Crystal	Symmetry	System	Theory	Remark	Result	measured
Sn3Ge4S7	C2/m, monoclinic	-	HSEsol	-	calculated E_gap 0.00 eV	-
GaIn2Se2S	Cm, monoclinic	+0.8% biaxial strain in the (100) plane	PBE+D3(BJ)	-	calculated minimum direct energy gap 0.610 eV	-
half-Heusler CoTiSb	F-43m, cubic	+2.4% uniaxial strain along [110]	LAK	-	calculated minimum direct energy gap 1.857 eV	-
Si3CSn2	P3m1, trigonal	+4.5% biaxial strain in the (0001) plane, other dimensions held	r²SCAN	-	strain energy E_s 48.00 meV/atom; mean in-plane stress σ_∥ (positive = tensile) 7.394 GPa	-
Ge2Si5C5	P3m1, trigonal	at 0.5 GPa	GFN1-xTB (tight binding)	doubtful: it relaxed to a cell whose proportions differ from the given one's by over 8%	average DOS within approximately ±0.4 eV of the Fermi level 0.238 states/eV per atom	-
NiPtGe3	P3m1, trigonal	-	DFT-LDA	doubtful: it includes the strain energy of another functional's geometry	ΔH_f -0.13 eV atom⁻¹	-
rhombohedral FeBiO3	-	-	PBE0	-	calculated minimum direct energy gap 4.091 eV; maximum spin magnetic moment on a single atom 4.132 μB	ordered moment = 3.75 μB (R3c, for Fe)
ZrSn3S8	C2/m	+1% uniaxial strain along [010]	PBE+D3(BJ)	-	lattice constant a 23.80 Å; b-axis length 3.692 Å; c-axis length 6.354 Å; mass density 4.321 g/cm3; mean NN distance 2.574 Å; min. S–1NN distance 2.563 Å	-
Sn2RbTlI6	P4/mmm, tetragonal	-	GGA-PBE	-	mass density 4.376 g/cm3; mean NN distance 3.372 Å; lattice constant a 6.252 Å; c-axis length 12.51 Å; average nearest-neighbor distance at the 12-coordinate Tl site 4.361 Å	-
TiGeSi2O8	P3m1	at 20 GPa	HSEsol	-	calculated minimum direct energy gap 6.277 eV	-
PbMg2Se2S	Cmc21, orthorhombic	-	r²SCAN	-	ΔH_f -1.16 eV atom⁻¹	-
ScGe2SbTe5	P3m1	+0.75% shear strain between [11-20] and [0001]	DFT-LDA	-	hole effective mass (harmonic mean over directions) 0.108 m_0	-